{"compound": "rutile GeO2", "space_group": "P42/mnm", "system": "As on Ge's site next to Si on Ge's site, in its lowest form at each charge", "method": "DFT (r2SCAN)", "remark": "not checked against measurements", "relaxation volume at charge +1, Fermi level at the top of the valence band [Å³]": -5.2, "ΔV_rel (q = +1, EF = EC) [Å³]": 3.1, "linear strain dependence of the formation energy under in-plane biaxial tension on (001), defect charge +1, Fermi level pinned at the valence band edge [meV/%]": 64, "dE_f/dε (uniaxial stress ∥ [100], tensile ε > 0, q = +1, EF = E_VBM) [meV/%]": 17}
{"compound": "amorphous InGaZnO_x (In/Ga/Zn molar ratio 1/2/1)", "system": "O atom (bonded to 2 In and 2 Ga at 2.00 to 2.30 Å), pristine structure from quench run 8", "method": "LAK on r2SCAN geometries", "remark": "such values missed their lab check; a learned potential made the glass", "¹⁷O quadrupolar coupling constant C_Q [MHz]": 2.54}